Simulation summary

Calculations on calcium magnesium silicide (CaMgSi) (Pnma) (+0.8% uniaxial strain along [001]) with PET-OMat-S+D3(BJ) (machine-learned potential) yield a ΔE vs. the undeformed cell of 0.365 meV/atom and a longitudinal stress in uniaxial tension (+) or compression (−) of 0.663 GPa. With PET-OMAD-S (machine-learned potential), we obtain for ZrNb2V3N6 (P3m1) (+2% uniaxial strain along [0001], other dimensions held) a ΔE vs. the undeformed cell of 6.715 meV/atom and a longitudinal stress in uniaxial tension (+) or compression (−) of 11.14 GPa. With MACE-MPA-0 (machine-learned potential), we obtain for GeSi3Sn2 (Imm2) (-1% biaxial strain in the (001) plane) a ΔE vs. the undeformed cell of 1.120 meV/atom and an avg. in-plane stress (+ = tension) of -0.720 GPa. Calculations on Mo2Ni2W (C2/m) (-2% uniaxial strain along [100]) with PET-OMat-S (machine-learned potential) yield a ΔE vs. the undeformed cell of 5.430 meV/atom and a longitudinal stress in uniaxial tension (+) or compression (−) of -6.388 GPa. With r2SCAN meta-GGA, we obtain for a 2D sheet of ordered Hf0.5Zr0.5S2 (-1.5% biaxial strain in its plane) a ΔE vs. the undeformed cell of 5.997 meV/atom and an average in-plane stress σ2D (+ tensile, − compressive) of -1.625 N/m. Calculations on Mn5Pt2Re (P4/mmm) (-3% biaxial strain in the (001) plane) with SevenNet-l3i5 (machine-learned potential) (remark: doubtful: it relaxed to a cell whose proportions differ from the given one's by over 8%) yield a ΔE vs. the undeformed cell of 4.669 meV/atom and an avg. in-plane stress (+ = tension) of -2.146 GPa. Calculations on AlV2 (P42/mnm) (-2.4% biaxial strain in the (001) plane) with PET-OMat-S (machine-learned potential) yield a ΔE vs. the undeformed cell of 12.74 meV/atom and an avg. in-plane stress (+ = tension) of -6.375 GPa. With DFT (PBEsol), we obtain for tantala (Ta2O5) (Pmm2) (+2% biaxial strain in the (001) plane) a ΔE vs. the undeformed cell of 11.45 meV/atom and an avg. in-plane stress (+ = tension) of 7.607 GPa. With DFT (PBEsol), we obtain for ordered In0.75Ga0.25Se (I422) (+1.2% biaxial strain in the (110) plane) a ΔE vs. the undeformed cell of 1.432 meV/atom and an avg. in-plane stress (+ = tension) of 0.774 GPa. With MACE-MPA-0+D3(BJ) (machine-learned potential), we obtain for BiSb3Se3Te3 (R3m) (+2.4% biaxial strain in the (001) plane, other dimensions held) a ΔE vs. the undeformed cell of 9.310 meV/atom and an avg. in-plane stress (+ = tension) of 2.012 GPa. With SevenNet-l3i5 (machine-learned potential), we obtain for ordered Hf0.4Zr0.6O2 (I4/mmm) (+0.75% biaxial strain in the (001) plane) a ΔE vs. the undeformed cell of 2.201 meV/atom and an avg. in-plane stress (+ = tension) of 4.222 GPa. With DFT (PBE), we obtain for BaO6SrZr2 (P4/mmm) (-0.75% biaxial strain in the (001) plane) a ΔE vs. the undeformed cell of 1.979 meV/atom and an avg. in-plane stress (+ = tension) of -2.650 GPa. Calculations on C3Ti5W (Cm) (+2.25% shear strain between [010] and [100]) with PET-MAD-S 1.6 (machine-learned potential) yield a ΔE vs. the undeformed cell of 2.285 meV/atom and a τ_shear of 2.474 GPa. With PET-OMat-S (machine-learned potential), we obtain for Ir6ReV (P-6m2) (+0.75% biaxial strain in the (10-10) plane) a ΔE vs. the undeformed cell of 3.641 meV/atom and an avg. in-plane stress (+ = tension) of 5.297 GPa. With MACE-MPA-0 (machine-learned potential), we obtain for CoMo2S4 (C2/m) (+1% biaxial strain in the (001) plane) a ΔE vs. the undeformed cell of 1.692 meV/atom and an avg. in-plane stress (+ = tension) of 1.706 GPa. Calculations on SnGe2SiO8 (C2) (-3% biaxial strain in the (100) plane) with DFT (PBEsol) yield a ΔE vs. the undeformed cell of 4.061 meV/atom and an avg. in-plane stress (+ = tension) of -1.157 GPa. Calculations on Mg2O6SiTi (R3) (+3% uniaxial strain along [0001]) with DFT (PBEsol) (remark: doubtful: it includes the strain energy of another functional's geometry) yield a ΔE vs. the undeformed cell of 11.00 meV/atom. With PET-OMat-S (machine-learned potential), we obtain for Zr3TiN4 (R-3m) (-3% biaxial strain in the (0001) plane, other dimensions held) a ΔE vs. the undeformed cell of 38.34 meV/atom and an avg. in-plane stress (+ = tension) of -19.13 GPa. Calculations on copper iodide (CuI) (P4/nmm) (-2% uniaxial strain along [110]) with DFT-LDA yield a ΔE vs. the undeformed cell of 0.319 meV/atom and a longitudinal stress in uniaxial tension (+) or compression (−) of -0.251 GPa. With PET-OMat-S (machine-learned potential), we obtain for Cu12SbSn3 (Pmm2) (-0.75% biaxial strain in the (001) plane) a ΔE vs. the undeformed cell of 0.568 meV/atom and an avg. in-plane stress (+ = tension) of -0.831 GPa. With SevenNet-0 (machine-learned potential), we obtain for cubic Laves phase HfMo2 (+1% uniaxial strain along [110], other dimensions held) a ΔE vs. the undeformed cell of 1.451 meV/atom and a longitudinal stress in uniaxial tension (+) or compression (−) of 2.534 GPa. With SCAN, we obtain for F2HLi (R-3m) (-2% biaxial strain in the (0001) plane) a ΔE vs. the undeformed cell of 2.918 meV/atom and an avg. in-plane stress (+ = tension) of -2.168 GPa. With EDIP (force field), we obtain for 39R-silicon carbide (+1.5% biaxial strain in the (11-20) plane) a ΔE vs. the undeformed cell of 7.027 meV/atom and an avg. in-plane stress (+ = tension) of 7.154 GPa. With MACE-MPA-0 (machine-learned potential), we obtain for ordered AlAs0.25P0.75 (P-43m) (+1.5% biaxial strain in the (111) plane) a ΔE vs. the undeformed cell of 5.692 meV/atom and an avg. in-plane stress (+ = tension) of 2.801 GPa. With GFN1-xTB (tight binding), we obtain for rock-salt TiN (Fm-3m) (+2% biaxial strain in the (110) plane, other dimensions held) a ΔE vs. the undeformed cell of 12.60 meV/atom and an avg. in-plane stress (+ = tension) of 9.896 GPa. Calculations on Ti2SiGeO8 (Imm2) (-3% biaxial strain in the (001) plane) with PET-OMat-S (machine-learned potential) yield a ΔE vs. the undeformed cell of 19.64 meV/atom and an avg. in-plane stress (+ = tension) of -11.27 GPa. With PET-OMat-S (machine-learned potential), we obtain for 4H-Ge (P63/mmc) (-1.2% biaxial strain in the (0001) plane) a ΔE vs. the undeformed cell of 3.109 meV/atom and an avg. in-plane stress (+ = tension) of -1.776 GPa. With WC, we obtain for ordered Cd0.5Zn0.5Se (P3m1) (+0.5% biaxial strain in the (0001) plane) a ΔE vs. the undeformed cell of 0.390 meV/atom and an avg. in-plane stress (+ = tension) of 0.472 GPa. With PET-OMAD-S (machine-learned potential), we obtain for MoNbS3 (P21/m) (+1.5% shear strain between [001] and [010]) a ΔE vs. the undeformed cell of 0.538 meV/atom and a τ_shear of 0.732 GPa. Calculations on potassium hexachloroniobate(V) (KNbCl6) (F-43m) (+2.4% biaxial strain in the (001) plane, other dimensions held) with SevenNet-l3i5+D3(BJ) (machine-learned potential) yield a ΔE vs. the undeformed cell of 2.272 meV/atom and an avg. in-plane stress (+ = tension) of 0.458 GPa. Calculations on zinc silicate-II (+1.5% biaxial strain in the (001) plane, other dimensions held) with rigid-ion Morse (force field) yield a ΔE vs. the undeformed cell of 4.358 meV/atom and an avg. in-plane stress (+ = tension) of 3.998 GPa. Calculations on O8SiWZr2 (R3m) (+2.25% uniaxial strain along [0001], other dimensions held) with MACE-MPA-0 (machine-learned potential) yield a ΔE vs. the undeformed cell of 4.501 meV/atom and a longitudinal stress in uniaxial tension (+) or compression (−) of 2.438 GPa.